formula, symmetry, functional, remark, enthalpy of mixing ΔH_mix from the R-3m end members Bi2Se3 and Sb2Se3 [meV/atom]
Bi4Sb2Se9, P-1, PBEsol+D3(BJ), doubtful: it includes the strain energy of another functional's geometry, 2.934